* cubic scandium trialuminide in No. 221, Cu3Au-type structure, (100) biaxial tension, in-plane strains equal, out-of-plane direction relaxed: PBEsol in-plane Cauchy stress (σ$_{1}$ + σ$_{2}$)/2 under 0.8% biaxial strain 1.68 GPa, in-plane Cauchy stress (σ$_{1}$ + σ$_{2}$)/2 under 2% biaxial strain 3.95 GPa, in-plane Cauchy stress (σ$_{1}$ + σ$_{2}$)/2 under 4% biaxial strain 7.03 GPa, in-plane Cauchy stress (σ$_{1}$ + σ$_{2}$)/2 under 6% biaxial strain 9.30 GPa, in-plane Cauchy stress (σ$_{1}$ + σ$_{2}$)/2 under 8% biaxial strain 10.9 GPa
* Ni(iPr-amd)2 adsorbed on Al/Ni-terminated NiAl(110) precovered with 4.9 C2H5 per nm², 1.64 nm² cell, iPr-amd: N,N'-diisopropylacetamidinate: rev-vdW-DF2 (remark: this method missed its lab check on clean surfaces; it binds differently on the clean surface) shift in adsorption energy vs. the clean surface (positive if weaker) 1.15 eV
* clean Si(100)-p(2×2) with buckled dimers, surface Si atom (bonded to 3 Si, and to Cl of the adsorbate; 0.5 Å below the adsorbate-free surface's top heavy atom) beside intact adsorbed MoO2Cl2, at a coverage of 0.85/nm²: HSE06 ΔSCF on r2SCAN+rVV10 geometries (remark: its lab check passed, but had no case like this; at best metastable, as a reacted form is lower) Si 2p3/2 BE (vs. E$_{vac}$ of the adsorbate-free surface, one-point calibration to experiment) 105.38 eV, ΔE$_{B}$(Si 2p3/2) relative to the substrate line 1.08 eV
* cubic boron nitride in No. 216, recoiling N atom, 4 B nearest neighbours, 184-atom supercell at 0 K, initial velocity ~3° from [$\bar{1}$$\bar{1}$$\bar{1}$] and 3° from the vector to one of those neighbours, aimed to miss the B atom 1.6 Å ahead by 0.1 Å: r2SCAN molecular dynamics maximum kinetic energy of any atom other than the PKA at a recoil energy of 11.9 eV 5.0 eV, maximum kinetic energy of any atom other than the PKA at a recoil energy of 17.2 eV 8.3 eV, maximum kinetic energy of any atom other than the PKA at a recoil energy of 20.6 eV 10.7 eV, maximum kinetic energy of any atom other than the PKA at a recoil energy of 24.8 eV 13.5 eV, maximum kinetic energy of any atom other than the PKA at a recoil energy of 27.1 eV 15.3 eV, maximum kinetic energy of any atom other than the PKA at a recoil energy of 29.7 eV 17.2 eV
* vacuum-separated Hf$_{0.5}$Zr$_{0.5}$O$_{2}$ ($\bar{1}$11) slab containing 6 cation layers and constructed from the monoclinic structure (space group P21/c), Be-doped on Hf sites, 1 Be and 1 O vacancy per 44 Å² cell, Hf and Zr alternating by plane, bare, dopants in the second cation layer: r2SCAN+rVV10 (remark: this method missed its lab check; includes a move of the O vacancy to the surface) segregation energy of beryllium relative to the middle of the film, negative if favourable -0.693 eV per Be
* HfHNF* dissociation to HfHN* + F* on the HfN(100) surface exposing both Hf and N: rev-vdW-DF2 (remark: this method missed its lab check) transition-state energy relative to the adsorbed reactant 1.21 eV
* SrF$_{2}$(111) slab, reaction Sr* + 2 F* + 2 C2H6(g) → Sr vacancy + Sr(C2H5)2(g) + 2 HF(g) at a top Sr atom (originally bonded to 7 F), 1.29 nm^2 surface supercell: RPBE//r2SCAN+rVV10 (remark: r2SCAN+rVV10 missed its lab check on which materials etch) energy of the overall reaction per atom removed 10.81 eV
* H-terminated Ge(100)-(2×1) (one H per dimer atom), F atom (bonded to Ge of the surface; F-surface Ge 1.79 Å) of reacted XeF2 (split into Xe (with no bond to the surface) and 2 × F (on Ge)), at a coverage of 0.78/nm²: r2SCAN on r2SCAN+rVV10 geometries (remark: other products may be lower) ground-state QTAIM charge of F -0.75 e, Bader atomic charge q(F) in the core-hole final state, hole charge counted -0.02 e, increase in the adsorbate's Bader electron population with the core hole (an overestimate of the charge transfer) 0.24
* the reaction Ru(CH2CHCHCH2)(PhEt)* → Ru(cyclo[C(CH2CH2)CHCHCHCHCH])(CH2CHCHCH2)* + H* on Ru(10-15) precovered with 1.2 PhEt per nm², 1.69 nm² cell, PhEt: ethylbenzene: harmonic transition-state theory on r2SCAN+rVV10//rev-vdW-DF2 (remark: the same calculation in rev-vdW-DF2 missed its lab check on clean surfaces' barriers; the barrier may be too high, as the path starts above the reactants' lowest state; may be too fast, as any rise to the separated fragments isn't counted) log10 of the reactive sticking probability at 300 °C, assuming no blocking by the layer 0.0
* monoclinic ZrO2 in P21/c, C on O's site next to Cl on O's site, charge 0, spin 1/2, on the O site with 4 Zr at a mean 2.21 Å and the O site with 3 Zr at a mean 2.09 Å, about C1 symmetry, nucleus: Zr with 6 O at 2.07 to 2.36 Å and 1 C at 2.21 Å, 2.21 Å from the atom with the most spin: HSE06 (remark: this charge is never the stable one; the isotropic part lacks core polarization) ⁹¹Zr anisotropic hyperfine coupling constant b (A∥ = a + 2b) -17.7 MHz
* cubic tantalum in No. 229, randomly placed Hf atoms on Ta sites, 12.0 defects per 100 lattice sites: PBEsol typical d$_{NN}$(Hf–Hf) 3.10 Å, typical d$_{NN}$(Hf→Ta) 2.87 Å, typical d$_{NN}$(Ta–Ta) 2.80 Å
* α-quartz GeO2 in P3121, Ti migration by the interstitial mechanism, path: the lowest for long-range travel, charge +2: r²SCAN (remark: a doubtful electronic state; it may have changed its form; not checked against measurements) E$_{m}$ at -2% biaxial (001) in-plane strain 2.149 eV
* amorphous Ga-Zn-O with Ga:Zn = 1:1, O atom (bonded to 2 Ga and 1 Zn; 2.80 Å from the defect) at interstitial H (charge -1; as a hydroxyl; nearest metals Zn at 2.4 Å, Ga at 2.5 Å, Ga at 2.6 Å, Zn at 2.7 Å and Ga at 3.0 Å): r²SCAN (remark: such values missed their lab check; a learned potential made the glass; metals trap two of the electrons; includes a lasting rearrangement of the glass) ¹⁷O quadrupole coupling constant (C_Q) -4.97 MHz, electric field gradient asymmetry parameter 0.28
* amorphous InGaZnO_x (In/Ga/Zn molar ratio 2/3/1), Zn atom (neighbours O at 1.89, 1.94, 1.96 and 2.34 Å; nearest metal Ga at 2.89 Å), quenched sample no. 3, free of defects: r2SCAN ΔSCF (remark: not checked against measurements; a learned potential made the glass) Zn 2p core-level shift (CLS) from the mean Zn binding energy in the pristine film -0.20 eV
* the gas-phase dissociation W(vtms)(CO)4⁺ (rearranged) → W(vtms)(CO)3 + CO⁺, vtms: vinyltrimethylsilane: ωB97M-V//ωB97X-D3(BJ) (remark: not checked against measurements) energy change on dissociation at 0 K 8.66 eV
* β-Ga2O3 in C2/m, Mg on Ga's site next to a vacancy of Ga, on the Ga site with 4 O neighbours at a mean 1.84 Å and the Ga site with 6 O neighbours at a mean 2.00 Å, net spin 2 μB at charge -2 and 1 μB at charge -3, in a metastable form at charge -2: r²SCAN (remark: the pair isn't bound at some charges; an unsure charge correction; its two charges lie on unlike sites; this method missed its lab check) (2−/3−) charge transition level above the VBM 1.12 eV, (2−/3−) charge transition level below the CBM 1.90 eV
* amorphous InGaZnO_x (In/Ga/Zn molar ratio 5/1/6), O atom (bonded to 1 In, 1 Ga and 2 Zn at 1.88 to 2.27 Å), quenched sample no. 6, free of defects: r²SCAN (remark: such values missed their lab check; a learned potential made the glass) ¹⁷O quadrupole coupling constant (C_Q) -2.55 MHz, electric field gradient asymmetry parameter 0.58
* amorphous SiO2 with 4.1 OH per nm², band of the antisymmetric Si-O stretch of O bonded to two Si (one mode per cell) at the reacting site after the step O-H* + SiMe3(NC4H8) → O-SiMe2(NC4H8)* + CH4, 1.5 nm² cell: rev-vdW-DF2 (remark: one small patch, and a learned potential made the glass; the product may have lower forms) ⟨d⟩ of the stretching bonds 1.631 Å
* clean (10$\bar{1}$0) facet of wurtzite-phase ZnO, reaction ZrCp(NMe2)3 → Zr(C5H5)(NMe2)2* + NMe2* (dissociative adsorption), periodic surface cell, 1.34 nm²: RPBE//r2SCAN+rVV10 (remark: not checked against measurements) adsorption energy prior to reaction, negative for binding -0.01 eV, ΔE$_{rxn}$ from the separated reactants to the product 0.26 eV, energy of the product at the best site found, relative to the separated reactants -0.81 eV
* SiH$_{2}$I adsorbate on Co/Si-terminated CoSi(100) with a preadsorbed iPr-dad density of 0.6 nm⁻², 1.56 nm² cell, iPr-dad: 1,4-diisopropyl-1,4-diazabutadiene: r2SCAN+rVV10//rev-vdW-DF2 (remark: the same calculation in rev-vdW-DF2 missed its lab check on clean surfaces; the slab's lower magnetic state isn't used) formation energy taking SiH$_{4}$(g), HI(g) and H$_{2}$(g) as reference states -3.17 eV
* rock-salt magnesium oxide, Hg on the Mg site (Hg$_{Mg}$), charge +1, spin 1/2, about D4h symmetry, nucleus: O with 5 Mg at 2.09 to 2.17 Å and 1 Hg at 2.17 Å, 2.17 Å from the atom with the most spin, mean of 4 alike: HSE06 isotropic part of the ¹⁷O hyperfine tensor -37.3 MHz, A$_{dip}$(¹⁷O) (A∥ = A$_{iso}$ + 2A_dip) -31.6 MHz, oxygen-17 quadrupole coupling constant (QCC) -5.87 MHz, asymmetry parameter η 0.00, spin density integrated over the atom's Voronoi cell 0.184 electrons, l = 0 projected spin population in the atom's PAW sphere 0.006 electrons
* single Cu adatom on monolayer WS$_{2}$: transition-state theory on rev-vdW-DF2 with r2SCAN+rVV10's prefactor (remark: the same calculation in r2SCAN+rVV10 missed its lab check on barriers) jump rate per path along the easiest diffusion direction at 25 °C 9.3e+09 s⁻¹, jump rate per path along the easiest diffusion direction at 100 °C 3.2e+10 s⁻¹, jump rate per path along the easiest diffusion direction at 250 °C 1.3e+11 s⁻¹
* a 4-atom Nb cluster on monolayer MoTe2, lowest form found, unreacted with the surface: rev-vdW-DF2 (remark: the same calculation in r2SCAN+rVV10 missed its lab check; rests on an intact structure that is metastable against reacting with the surface; the program warned about an electronic state) ΔE for detaching one adatom to infinite separation on the surface 3.13 eV
* decomposition of CH$_{3}$CHCH$_{3}$* into CH$_{3}$CCH$_{3}$* and H* over the Mo/Si-terminated (110) facet of MoSi$_{2}$ in its tetragonal phase: RPBE//rev-vdW-DF2 (remark: not checked against measurements) reaction energy with each species adsorbed separately 0.37 eV
* cubic PtAl in No. 198, free-standing 0.73 nm thick (100) film, ordered adsorption of 4.2 N atoms per nm² on the upper surface of a film 6 atomic layers thick, both surfaces ending in Al/Pt and cut 0.92 Å above the next Al/Pt layer, current flow at 300 K along the in-plane <100> direction that conducts less: PBEsol on rescaled r2SCAN geometries (remark: not checked against measurements) ballistic conductance per unit width G/W 2.99 G₀/nm, ballistic conductance normalised to cross-sectional area 0.317 ×10¹⁵ S/m², ballistic G/A as a fraction of the bulk value 1.52, conductivity normalised by its bulk value at the same constant τ 0.996, ballistic conductance normalized to the clean-film value in the same crystallographic direction 0.661
* w-ZnO:Ca with Ca at 8.33% of cation sites, biaxially strained (+2%) (0001) film, single Zn$_{44}$Ca$_{4}$O$_{48}$ SQS, coherent polarization reversal through the layered hexagonal phase: PBEsol (remark: not checked against measurements) switching barrier E$_{b}$ 135.1 meV per formula unit, E$_{reversed}$ − E$_{initial}$ (dopants fixed in place) -0.1 meV per formula unit, c-axis spontaneous polarization, half the polarization change on switching 72.4 μC/cm²
* SiMe3(NMe2) adsorbed on GaN(10-10), with one NH2 on each top Ga and one H on each top N, coverage 1.01 × 10¹⁴ cm⁻², molecular state: r2SCAN+rVV10 closest H···N hydrogen-bonding contact, surface N-H as donor 2.25 Å
* orthorhombic rhodium silicide in No. 62, dissolved Cd, chemical potentials bounded by the elemental phases or spontaneous vacancy formation, competing compounds not considered: PBEsol on r2SCAN geometries (remark: not checked against measurements) equilibrium activation energy for diffusion by the interstitial mechanism, relative to its most stable site (Rh-rich limit) 4.74 eV, equilibrium activation energy for diffusion by the interstitial mechanism, relative to its most stable site (Si-rich limit) 4.68 eV
* baddeleyite-type hafnium oxide, Y–In defect pair (Y$_{Hf}$–In$_{Hf}$), charge -1, spin 1/2, about C1 symmetry, nucleus: Hf with 7 O at 2.06 to 2.16 Å, 2.1 Å from the atom with the most spin: PBEsol on HSE06 geometries (remark: this charge is never the stable one; the isotropic part lacks core polarization) ¹⁷⁷Hf Fermi contact hyperfine interaction -17.1 MHz, axial part (A∥ − A$_{iso}$)/2 of the ¹⁷⁷Hf hyperfine tensor -0.43 MHz
* theta-Al2O3 in C2/m, Si on Al's site next to a vacancy of O, charge -1, at a 3-fold site of O, C1 symmetry, atom: the defect's Si, with 3 O and 1 Al as neighbours: HSE06 at r2SCAN's lattice ω$_{E}$ (stiffest axis, all other atoms clamped) 517 cm-1
* CuAl2 in I4/mcm, randomly placed Ta atoms on Al sites, 2.9 per 100 lattice sites, or 4% of the Al sites: PBEsol d$_{min}$(Ta–Ta) 3.32 Å, shortest Ta–Cu distance 2.63 Å, shortest Ta–Al distance 2.63 Å, d$_{min}$(Cu–Cu) 2.35 Å, shortest Cu–Al distance 2.43 Å, d$_{min}$(Al–Al) 2.61 Å
* c-indium oxide, Sn–C defect pair (Sn$_{In}$–C$_{O}$), charge 0, spin 1/2, on the In site with 6 O at a mean 2.18 Å, about C1 symmetry, nucleus: In with 1 C at 2.15 Å and 5 O at 2.19 to 2.29 Å, 2.15 Å from the atom with the most spin: HSE06 (remark: the isotropic part lacks core polarization) ¹¹⁵In HFC tensor principal value closest to zero -141 MHz, ¹¹⁵In A-tensor principal component (middle in magnitude) -159 MHz, largest-magnitude principal value of the ¹¹⁵In hyperfine tensor -162 MHz